Simulation summary

An O atom (bonded to 2 In, 1 Ga and 1 Zn; 3.39 Å from the defect) at an O vacancy holding two H (charge 0; as two H on metals; the missing O was bonded to 2 In, 1 Ga and 1 Zn; nearest metals Ga at 1.8 Å, In at 2.2 Å, In at 2.3 Å, Zn at 2.3 Å and In at 3.6 Å) in amorphous InGaZnO4 cooled from the melt at 270 K/ps was studied in r2SCAN (remark: not checked against measurements; a learned potential made the glass; with the core hole its sign may differ), where its initial-state O 1s binding energy relative to the average for oxygen in the defect-free film equals 0.07 eV and its initial-state O 1s core-level binding energy shift relative to the same atom in the defect-free structure equals 0.15 eV.